Computed values

| formula | space group | case | functional | remark | result |
|---|---|---|---|---|---|
| BN | F-43m | Ni on B's site, in its lowest form at each charge | HSE06 | not checked against measurements | acceptor ionization energy (0/-) 2.73 eV; pressure coefficient of ε(0/-1) − EV 6 meV/GPa; d[EC − ε(0/-1)]/dP -3 meV/GPa |
| wurtzite aluminum nitride | P6₃mc, #186 | defect pair of a native N interstitial and H at an interstitial site, most stable configuration of each charge state | DD-r2SCAN | not checked against measurements | (0/2-) level relative to the valence band maximum 4.90 eV; pressure coefficient of ε(0/-2) − EV 4 meV/GPa; d[EC − ε(0/-2)]/dP 40 meV/GPa |
| Si2N2O | Cmc21 | Fe on Si's site, in its lowest form at each charge | r2SCAN | not checked against measurements | (-/2-) level relative to the valence band maximum 4.27 eV; pressure coefficient of ε(-1/-2) − EV 27 meV/GPa; d[EC − ε(-1/-2)]/dP 39 meV/GPa |
| H_ad–Co_W complex, free-standing 2H-phase WS₂ single layer | - | - | dielectric-dependent range-separated hybrid r2SCAN | a charge is only barely stable; such values missed their lab check | (-/2-) level relative to the valence band maximum 2.86 eV; (-/2-) level's depth below the conduction band minimum 0.07 eV; vacuum-aligned ε(-1/-2) -3.57 eV |
| α-AlF3 | R-3c | W on Al's site | DD-RSH-CAM | spin-orbit coupling matters here, and is left out; less sure for a partly filled d or f shell; the host's gap may be too wide | (2-/4-) level relative to the valence band maximum 15.11 eV; (2-/4-) level's depth below the conduction band minimum 0.40 eV |
| wurtzite gallium nitride | - | H at an interstitial site | HSE06 | the host's gap may be too narrow | (+/-) level relative to the valence band maximum 2.84 eV; (+/-) level's depth below the conduction band minimum 0.38 eV |
| carbon | Fd3̄m, #227 | defect pair of a substitutional Si impurity and a substitutional N impurity, most stable configuration of each charge state | DD-r2SCAN | - | (+/0) level relative to the valence band maximum 3.44 eV; pressure coefficient of ε(+1/0) − EV 12 meV/GPa; d[EC − ε(+1/0)]/dP -6 meV/GPa |
| paratellurite (tellurium dioxide) | - | As substitutional on Te | HSE06 | the host's gap may be too narrow; not checked against measurements | (+/-) level relative to the valence band maximum 1.43 eV; (+/-) level's depth below the conduction band minimum 2.78 eV |
| diamond cubic silicon | Fd3̄m, #227 | As at an interstitial site | HSE06 | a lower state may be missing; this method missed its lab check | (+/0) level relative to the valence band maximum 0.55 eV; donor ionization energy (+/0) 0.59 eV; acceptor ionization energy (0/-) 0.91 eV; (0/-) level's depth below the conduction band minimum 0.23 eV |
| ruthenium interstitial in amorphous Si₄O₅N₂ | - | mean over the most stable site of each cell | r2SCAN | not checked against measurements; a learned potential made the glass; inside a band | (3+/2+) level relative to the valence band maximum -0.68 eV |
| β-gallium oxide | C2/m, #12 | As substitutional on Ga, 4i Wyckoff site, 6 O neighbours, mean distance 2.00 Å | G0W0 from r2SCAN + r2SCAN relaxation energies | the host's gap may be too narrow; not converged with the cell's size; not checked against measurements | (2+/0) level relative to the valence band maximum 3.28 eV |
| Fe_Se point defect in suspended monolayer 2H-MoSe₂ | - | - | r2SCAN+rVV10 + SOC | such values missed their lab check | (+/0) level relative to the valence band maximum 0.40 eV; donor ionization energy (+/0) 1.07 eV; vacuum-aligned ε(+1/0) -5.08 eV; acceptor ionization energy (0/-) 1.28 eV; (0/-) level's depth below the conduction band minimum 0.19 eV; vacuum-aligned ε(0/-1) -4.20 eV |